Simulation summary

lanthanum vanadate (LaVO₄) (No. 125) / r²SCAN+rVV10 / formation enthalpy: -3.27 eV/atom
MgCdS₂ (No. 8) / SevenNet-0 (machine-learned potential) / formation enthalpy: -1.03 eV/atom
SrCa₃Se₄ (No. 74) / PBEsol+D3(BJ) (remark: doubtful: it includes the strain energy of another functional's geometry) / formation enthalpy: -2.07 eV/atom
Fe₄Pd₂Pt₃ (No. 42) / r²SCAN+rVV10 (remark: doubtful: it includes the strain energy of another functional's geometry) / formation enthalpy: -0.19 eV/atom
Y3RhGa3Si2 (P-62m) / PET-OMat-S (machine-learned potential) / formation enthalpy: -0.81 eV/atom
Ti5Ru4Al (P4/mmm) / hybrid DFT (HSE06) (remark: doubtful: it includes the strain energy of another functional's geometry) / formation enthalpy: -0.85 eV/atom
SnGe₈C (No. 160) / DFT (r2SCAN) / formation enthalpy: 0.33 eV/atom
Hf₂SnSiO₈ (No. 44) / SevenNet-l3i5 (machine-learned potential) / formation enthalpy: -2.72 eV/atom
Ba₃CaMg₄Bi₈ (No. 107) / DFT-LDA (remark: doubtful: it includes the strain energy of another functional's geometry) / formation enthalpy: -0.68 eV/atom
V₈N (No. 136) / DFT (PBEsol) / formation enthalpy: -0.38 eV/atom
Co₂PdNi (No. 156) / DFT-LDA (remark: doubtful: it includes the strain energy of another functional's geometry) / formation enthalpy: 0.12 eV/atom
Au₄ZnCdSi₂Se₈ (No. 6) / DFT (PBEsol) / formation enthalpy: -0.23 eV/atom
LaIrIn₄ (No. 51) / PET-OMAD-S (machine-learned potential) / formation enthalpy: -0.44 eV/atom
ZrWGe (No. 62) / DFT (PBEsol) / formation enthalpy: -0.55 eV/atom
HfTaGe (No. 129) / OFR2 (remark: doubtful: it includes the strain energy of another functional's geometry) / formation enthalpy: -0.58 eV/atom
rubidium silanide (RbSiH₃) (No. 11) / PBEsol+D3(BJ) (remark: doubtful: it includes the strain energy of another functional's geometry) / formation enthalpy: -0.17 eV/atom